First-principles data

With the Bethe-Salpeter equation (on r2SCAN's bands), we obtain for Cs₂NiI₄ (P4/mmm, No. 123) an E(S1) − E(T1) of 876.9 meV and a lowest singlet exciton binding energy from the Bethe–Salpeter equation of 1.618 eV.
With the Bethe-Salpeter equation (on r2SCAN's bands), we obtain for AsNS2F6 (C2/m) an E(S1) − E(T1) of 914.2 meV, a lowest singlet exciton binding energy from the Bethe–Salpeter equation of 3.457 eV and an energy of the first bright exciton relative to the lowest singlet exciton of 2623 meV.
Calculations on AgPbCl₃ (R3c, No. 161) with the Bethe-Salpeter equation (on r2SCAN's bands) yield an E(S1) − E(T1) of 145.0 meV, a lowest singlet exciton binding energy from the Bethe–Salpeter equation of 0.692 eV and an energy of the first bright exciton relative to the lowest singlet exciton of 218 meV.
Calculations on AlPS₄ (aluminium thiophosphate) (I222, No. 23) with the Bethe-Salpeter equation (on r2SCAN's bands) yield an E(S1) − E(T1) of 314.9 meV and a lowest singlet exciton binding energy from the Bethe–Salpeter equation of 1.003 eV.
With the Bethe-Salpeter equation (on r2SCAN's bands), we obtain for Rb₃RhF₆ (Fm3̄m, No. 225) an E(S1) − E(T1) of 601.6 meV and a lowest singlet exciton binding energy from the Bethe–Salpeter equation of 4.745 eV.
With the Bethe-Salpeter equation (on r2SCAN's bands), we obtain for RbNaHfO₃ (Cmcm, No. 63) an E(S1) − E(T1) of 79.9 meV and a lowest singlet exciton binding energy from the Bethe–Salpeter equation of 0.758 eV.